first intermediate in the aqueous cleavage of the Si-N bond of Si(OSiH3)3-NHSiH3 (a cluster model of silicon oxynitride) by H2PO4⁻, 3 further explicit waters, etchant at 1 mol/L, associative path; at this point: adduct | ωB97M-V/SMD//B3LYP-D4 | Si-N Wiberg bond order (bond to the leaving group) 0.75 | central Si atomic charge (IAO) 1.80 e | net atomic charge of the leaving N from IAO population analysis -1.16 e
the third intermediate in the aqueous cleavage of the Si-N bond of SiF3-N(SiH3)2 (a cluster model of silicon nitride) by HF2⁻, 4 further explicit waters, etchant at 1 mol/L, associative path; at this point: adduct | ωB97M-V/SMD//B3LYP-D4 | Si-N Wiberg bond order (bond to the leaving group) 0.41 | central Si atomic charge (IAO) 1.98 e | net atomic charge of the leaving N from IAO population analysis -1.10 e
transition state of the second step of aqueous silicon–nitrogen bond cleavage by HF in the silicon nitride model compound Si(NH$_2$)$_3$–NH$_2$, 6 further explicit waters, etchant at 1 mol/L, associative path; at this point: Si-N breaks | ωB97M-V/SMD//B3LYP-D4 | Si-N Wiberg bond order (bond to the leaving group) 0.17 | central Si atomic charge (IAO) 1.81 e | net atomic charge of the leaving N from IAO population analysis -0.82 e
the fourth transition state in the aqueous cleavage of the Si-N bond of SiF3-NHSiH3 (a cluster model of silicon nitride) by OH⁻, 4 further explicit waters, etchant at 1 mol/L, associative path; at this point: Si-N breaks | ωB97M-V/SMD//B3LYP-D4 | Si-N Wiberg bond order (bond to the leaving group) 0.25 | central Si atomic charge (IAO) 1.98 e | net atomic charge of the leaving N from IAO population analysis -0.96 e
the third transition state in the aqueous cleavage of the Si-N bond of Si(NHSiH3)(OH)2-NHSiH3 (a cluster model of silicon nitride) by F⁻ with NH4⁺, 3 further explicit waters, etchant at 1 mol/L, its parts already together, associative path; at this point: Si-N breaks | ωB97M-V/SMD//B3LYP-D4 | Si-N Wiberg bond order (bond to the leaving group) 0.20 | central Si atomic charge (IAO) 1.88 e | net atomic charge of the leaving N from IAO population analysis -0.98 e
second TS of aqueous Si–N bond scission by the HF/H$_3$O⁺ pair in Si(OH)$_3$-NHSi(CH$_3$)$_3$ (a molecular model of SiCN), 3 further explicit waters, etchant at 1 mol/L, its parts already together, associative path; at this point: Si-N breaks | ωB97M-V/SMD//B3LYP-D4 | Si-N Wiberg bond order (bond to the leaving group) 0.11 | central Si atomic charge (IAO) 1.98 e | net atomic charge of the leaving N from IAO population analysis -0.99 e
intermediate of water-mediated Si-N bond cleavage in Si(CH$_3$)$_2$(NH$_2$)-NHSiH$_3$ (SiCN cluster model) in aqueous solution, 3 further explicit waters, in pure water, associative path; at this point: adduct | ωB97M-V/SMD//B3LYP-D4 | Si-N Wiberg bond order (bond to the leaving group) 0.74 | central Si atomic charge (IAO) 1.60 e | net atomic charge of the leaving N from IAO population analysis -1.15 e | Si-O Wiberg bond order (new bond) 0.57
transition state of the second step of aqueous silicon–nitrogen bond cleavage by H$_3$PO$_4$ in the silicon nitride model compound Si(OH)$_3$–NHSi(NH$_2$)$_3$, 3 further explicit waters, etchant at 1 mol/L, associative path; at this point: Si-N breaks | ωB97M-V/SMD//B3LYP-D4 | Si-N Wiberg bond order (bond to the leaving group) 0.17 | central Si atomic charge (IAO) 1.89 e | net atomic charge of the leaving N from IAO population analysis -0.99 e
Si(NH$_2$)$_3$-NH$_2$ cluster model of silicon nitride at the third transition state of Si–N cleavage by OH⁻(aq), 2 further explicit waters, etchant at 1 mol/L, associative path; at this point: Si-N breaks | ωB97M-V/SMD//B3LYP-D4 | Si-N Wiberg bond order (bond to the leaving group) 0.13 | central Si atomic charge (IAO) 1.78 e | net atomic charge of the leaving N from IAO population analysis -0.86 e
fourth intermediate in the aqueous cleavage of the Si-N bond of SiF2-NH in the ring SiF2NH(SiH2NH)3 (a cluster model of silicon nitride) by F⁻, 3 further explicit waters, etchant at 1 mol/L, associative path; at this point: adduct | ωB97M-V/SMD//B3LYP-D4 | Si-N Wiberg bond order (bond to the leaving group) 0.41 | central Si atomic charge (IAO) 1.88 e | net atomic charge of the leaving N from IAO population analysis -0.94 e | Si-O Wiberg bond order (new bond) 0.53
the second intermediate in the aqueous cleavage of the Si-N bond of Si(SiH3)2(NH2)-NHSiH3 (a cluster model of silicon-rich nitride) by HF2⁻, 3 further explicit waters, etchant at 1 mol/L, associative path; at this point: adduct | ωB97M-V/SMD//B3LYP-D4 | Si-N Wiberg bond order (bond to the leaving group) 0.59 | central Si atomic charge (IAO) 1.21 e | net atomic charge of the leaving N from IAO population analysis -1.15 e
the fifth intermediate in the aqueous cleavage of the Si-N bond of Si(NH2)2(OH)-N(SiH3)2 (a cluster model of silicon nitride) by HF2⁻ with NH4⁺, 3 further explicit waters, etchant at 1 mol/L, its parts already together, associative path; at this point: adduct | ωB97M-V/SMD//B3LYP-D4 | Si-N Wiberg bond order (bond to the leaving group) 0.41 | central Si atomic charge (IAO) 1.82 e | net atomic charge of the leaving N from IAO population analysis -1.10 e
the sixth transition state in the aqueous cleavage of the Si-N bond of SiF3-NHSi(OH)3 (a cluster model of silicon nitride) by water (helped by H3PO4), 3 further explicit waters, etchant at 1 mol/L, associative path; at this point: Si-O breaks | ωB97M-V/SMD//B3LYP-D4 | Si-N Wiberg bond order (bond to the leaving group) 0.45 | central Si atomic charge (IAO) 2.00 e | net atomic charge of the leaving N from IAO population analysis -0.97 e
second transition state for NH$_3$-assisted hydrolysis of the Si–N bond in the silicon nitride cluster model Si(NH$_2$)(OH)$_2$-N(SiH$_3$)$_2$ in aqueous solution, 3 further explicit waters, etchant at 1 mol/L, associative path; at this point: H transfer | ωB97M-V/SMD//B3LYP-D4 | Si-N Wiberg bond order (bond to the leaving group) 0.69 | central Si atomic charge (IAO) 1.80 e | net atomic charge of the leaving N from IAO population analysis -1.32 e
the sixth transition state in the aqueous cleavage of the Si-N bond of Si(NHSiH3)(NH2)2-NHSiH3 (a cluster model of silicon nitride) by H2F3⁻, 3 further explicit waters, etchant at 1 mol/L, associative path; at this point: Si-N breaks | ωB97M-V/SMD//B3LYP-D4 | Si-N Wiberg bond order (bond to the leaving group) 0.17 | central Si atomic charge (IAO) 1.81 e | net atomic charge of the leaving N from IAO population analysis -0.97 e
transition state of the second step of aqueous silicon–nitrogen bond cleavage by HF in the silicon nitride model compound Si(OH)$_3$–NHSiH$_3$, no further explicit waters, etchant at 1 mol/L, associative path; at this point: Si-N breaks | ωB97M-V/SMD//B3LYP-D4 | Si-N Wiberg bond order (bond to the leaving group) 0.11 | central Si atomic charge (IAO) 1.99 e | net atomic charge of the leaving N from IAO population analysis -1.01 e